According to r2SCAN+U, Ce$_2$Ge$_3$O$_9$ (P$\bar{1}$) has a C24 of -24.4 GPa, a C25 of 9.7 GPa, a C26 of 5.1 GPa, a C34 of -19.8 GPa, a C35 of -0.4 GPa and a C36 of -0.5 GPa.

At the hybrid DFT (HSE06) level, the sodium yttrium manganese sulfide Na$_3$Y$_2$MnS$_6$ (C2/m) shows a calculated minimum direct energy gap of 0.84 eV.

At the DFT (r2SCAN) level, intermetallic CaSc$_4$Au$_5$ (P4/mmm) shows a wavelength at the reflectance minimum of 480 nm and a reflectivity at the dip wavelength of 28 %.

At the r2SCAN+rVV10 level, RbAc2CuS4 (Cmcm) shows a distance to the convex hull of 27 meV per atom, a cohesive energy of the solid of 5.04 eV atom⁻¹, a ρ of 5.38 g/cc and an energy of formation including the spin-orbit interaction of -1.923 eV atom⁻¹.

According to DFT (r2SCAN), intermetallic Sr$_2$MgZn$_3$In$_4$ (P$\bar{4}$m2) has an electronic DOS at the Fermi energy of 0.40 per eV per atom.

At the r2SCAN+rVV10 level, MgTl$_2$Po$_2$ (Ibam) shows an electric field gradient V$_{zz}$ at Mg of 0.23 ×10²¹ V/m², a η of the EFG at Mg of 0.81, an absolute value of the nuclear quadrupole coupling constant of magnesium of 1.11 MHz, a position of the highest-frequency peak in the magnesium NQR spectrum of 0.303 MHz, an electric field gradient V$_{zz}$ at Tl of 6.88 ×10²¹ V/m² and a η of the EFG at Tl of 0.32.

According to DFT (r2SCAN), intermetallic Ru$_5$GaAl$_4$ (P4/mmm) has an electric field gradient V$_{zz}$ at Ga of -0.44 ×10²¹ V/m², a η of the EFG at Ga of 0.00, an absolute value of the nuclear quadrupole coupling constant of gallium of 1.81 MHz and a position of the highest-frequency peak in the gallium NQR spectrum of 0.903 MHz.

At the r2SCAN+SOC level, intermetallic Nb$_6$VGa (Pm$\bar{3}$) shows a magnetic polarization J (spin only) of 0.11 T.

At the r2SCAN+rVV10 shifted to the HSE06 gap level, C24H16Br4Cu2FeN8 (P-1) shows a direct-transition absorption onset at α = 1 × 10⁴ cm⁻¹ of 3.18 eV, a calculated E$_{onset}$ − E$_g$ of 0.05 eV, a direct-transition absorption onset at α = 10 × 10⁴ cm⁻¹ of 3.46 eV, a linear absorption coefficient (direct transitions, 589 nm) of 0.00 per μm and a maximum theoretical PV efficiency for a 0.5-micrometer-thick absorber (direct absorption only) of 2.5 %.

At the DFT (r2SCAN) level, Rb$_3$VTe$_2$Se$_2$ (Fmm2) shows a r2SCAN band gap without spin-orbit coupling of 1.12 eV.

At the DFT (r2SCAN) level, La2Cu7Zn2Al (P2/m) shows a n(La 5d) per atom summed over filled states of 2.7, a normalized first moment of the occupied La 5d projected density of states about E$_F$ of -2.31 eV, a n(La 4f) per atom summed over filled states of 0.2, a normalized first moment of the occupied La 4f projected density of states about E$_F$ of -2.19 eV, a n(Cu 3d) per atom summed over filled states of 9.7 and a normalized first moment of the occupied Cu 3d projected density of states about E$_F$ of -3.13 eV.

At the DFT (r2SCAN) level, intermetallic Ba$_4$Pd$_3$Ga (Pmm2) shows a wavelength at the reflectance minimum of 430 nm and a reflectivity at the dip wavelength of 40 %.

At the DFT (r2SCAN) level, Mg5Au3Zn (P63/mcm) shows an interband ε$_2$ averaged over 800–2500 nm of 63.

According to r2SCAN+rVV10, Sn$_2$GeBr$_6$ (P$\bar{3}$m1) has an energy separation between the two highest valence bands of 0.05 eV.

According to DFT (r2SCAN), Ac3O4Br (Cmcm) has a distance to the convex hull of 11 meV per atom, a cohesive energy of the solid of 6.39 eV atom⁻¹, a ρ of 7.38 g/cc and an energy of formation including the spin-orbit interaction of -3.476 eV atom⁻¹.

According to r2SCAN+U, LaTiO3 (R-3c) has an AFM ordering temperature (T$_N$) of 58 K, a T$_{ord}$ (mean field) of 78 K, a Weiss temperature θ$_W$ of -81 K, a magnon bandwidth W of 46 meV and a spin-wave velocity v$_{sw}$ (maximum) of 16 km s⁻¹. Experimentally, LaTiO3 (phase not stated) has a Néel temperature of 146 K (G-type).